First-principles data

| compound | symmetry | case | functional | electron affinity [eV] |
|---|---|---|---|---|
| CsKS (cesium potassium sulfide) | F-43m, cubic | (110)-oriented surface, 10.9 Å film | PBEsol | 1.39 |
| Mg2ZnO3 (magnesium zinc oxide) | Immm, orthorhombic | (010)-oriented surface, 4.2 Å film | LDA | 3.09 |